{"formula": "Ru(acac)3* → Ru(acac)2* + acac* on Ru(10-11)", "case": "acac: acetylacetonate", "xc": "harmonic transition-state theory on optB88-vdW//rev-vdW-DF2", "remark": "the same calculation in rev-vdW-DF2 missed its lab check on barriers; close to its periodic image, so may depend on the cell's size", "decadic logarithm of the forward rate coefficient in s⁻¹ at 200 °C": 8.5, "decadic logarithm of the forward rate coefficient in s⁻¹ at 300 °C": 9.3, "decadic logarithm of the forward rate coefficient in s⁻¹ at 400 °C": 9.9}